ilmenite SnCdO3 (R-3, no. 148), -1.2% biaxial strain in the (10-10) plane
functional: PET-MAD-S 1.6 (machine-learned potential)
energy difference ΔE with respect to the unstrained lattice: 2.524 meV/atom
average in-plane normal stress (+ tensile, − compressive): -2.614 GPa

cubic GaNiTa (F-43m, no. 216), +1% biaxial strain in the (001) plane
functional: MS-PBEl
volume: 15.5 Å^3/atom

orthorhombic SnPdHf (Cmcm, no. 63)
functional: r2SCAN
density of states N(E) averaged over approximately EF ± 0.4 eV: 0.591 states/eV per atom

BaAgSi (P63/mmc), on the lattice of BaCuSi
functional: LDA
density of states N(E) averaged over approximately EF ± 0.2 eV: 0.603 states/eV per atom

monoclinic Be4Si3CN8 (C2, no. 5), -3.6% uniaxial strain along [001], other dimensions held
functional: B3LYP
calculated minimum direct band gap: 5.638 eV

tetragonal Ga4N3P (I-42m, no. 121)
functional: MACE-MPA-0 (machine-learned potential)
ΔEf: -0.29 eV atom⁻¹

hexagonal SnGe (P63mc, no. 186)
functional: r2SCAN
unit-cell edge length a: 4.325 Å
cell length c: 14.20 Å
crystal density: 5.526 g cm⁻³
average nearest-neighbor distance: 2.649 Å

trigonal Sn3Cd3S4Se2 (P3m1, no. 156)
functional: PBEsol
lowest zone-center optical phonon frequency (negative if imaginary): 38.24 cm⁻¹

Ca2SnF8 (C2/m)
functional: HSE06
calculated bandgap energy: 7.10 eV

triclinic Ga2ZnSeSTe2 (P1, no. 1), -3% biaxial strain in the (100) plane
functional: DD-PBE0
calculated minimum direct band gap: 2.038 eV

tetragonal Cu2ScYO2S2 (P4mm, no. 99)
functional: r2SCAN
remark: without LO-TO splitting
top zone-centre optical mode: 565 cm⁻¹

trigonal InSbSSe2 (P3m1, no. 156)
functional: PET-OMAD-S+D3(BJ) (machine-learned potential)
B0: 54 GPa